| Compound | System | Theory | Remark | Result |
|---|---|---|---|---|
| SiO2(101) (α-cristobalite, single SiOH: 4.9 nm⁻²) | C atom (in C8H17FeN2; bonded to 2 N and C) of the adsorbed product of the step O-H* + Fe(iPr-amd)2 → O-Fe(iPr-amd)* + HiPr-amd (iPr-amd = N,N'-diisopropylacetamidinato), coverage 0.61 per nm² | HSE06 ΔSCF on r2SCAN+rVV10 geometries | its lab check passed, but had no case like this; the product may have lower forms; less sure, as electrons probably drifted into a level that the hole pulls down | C 1s core-level binding energy (CLBE, from the surface's pre-adsorption vacuum level, aligned to one measured peak) 292.13 eV |
| bare β-Si3N4(0001) | C atom (in C5H5; bonded to H and 2 C, and to Si of the surface) of reacted MgCp2 (split into C5H5Mg (on N and Si) and C5H5 (on Si)), coverage 0.67 per nm² | PBEsol ΔSCF on r2SCAN+rVV10 geometries | its lab check passed, but had no case like this; the surface is metastable, as it has a lower form; other products may be lower | C 1s core-level binding energy (CLBE, from the surface's pre-adsorption vacuum level, aligned to one measured peak) 289.65 eV |
| hydroxyl-covered monoclinic ZrO2(-111) with a bridging OH density of 4.5 × 10¹⁴ cm⁻² | C atom (bonded to 3 H and N; C-N 1.46 Å; one of 7 alike) of intact adsorbed Zr(NMe2)4, coverage 0.75 per nm² | HSE06 ΔSCF on r2SCAN+rVV10 geometries | its lab check passed, but had no case like this; a bond of the surface opens | C 1s core-level binding energy (CLBE, from the surface's pre-adsorption vacuum level, aligned to one measured peak) 289.88 eV |
| clean (0001) surface of ruthenium | C atom (bonded to H, 2 C and Pt) of intact adsorbed Pt(MeCp)Me3, coverage 0.99 per nm² | RPBE ΔSCF on r2SCAN+rVV10 geometries | its lab check passed, but had no case like this; partly dissociated, with a bond stretched by over 18%; at best metastable, as a reacted form is lower | C 1s BE (vs. E_F, one-point calibration to experiment) 283.88 eV |
| (0001)-oriented α-Al2O3 with its surface hydroxylated to 15.3 bridging OH per nm² | C atom (in a molecule with no bond to the surface; bonded to H, 2 C and Ru; one of 5 alike) of intact adsorbed (2,4-dimethylpentadienyl)(ethylcyclopentadienyl)ruthenium, coverage 0.73 per nm² | HSE06 ΔSCF on r2SCAN+rVV10 geometries | its lab check passed, but had no case like this | C 1s core-level binding energy (CLBE, from the surface's pre-adsorption vacuum level, aligned to one measured peak) 289.07 eV |
| fluorinated monoclinic HfO2(001) surface with 7.6 bridging F atoms per nm² | C atom (bonded to 2 O and C) of intact adsorbed acetic acid, coverage 0.95 per nm² | r2SCAN ΔSCF on r2SCAN+rVV10 geometries | its lab check passed, but had no case like this; one of several forms of this termination; the surface is metastable, as it has a lower form; less sure, as electrons probably drifted into a level that the hole pulls down | C 1s core-level binding energy (CLBE, from the surface's pre-adsorption vacuum level, aligned to one measured peak) 295.27 eV |
| clean rutile TiO2(110) surface | C atom (in C2H6In; bonded to 3 H and In; one of 2 alike) of the adsorbed product of the step InMe3 → InMe2* + Me*, coverage 0.87 per nm² | HSE06 ΔSCF on r2SCAN+rVV10 geometries | its lab check passed, but had no case like this; the product may have lower forms | C 1s core-level binding energy (CLBE, from the surface's pre-adsorption vacuum level, aligned to one measured peak) 289.63 eV |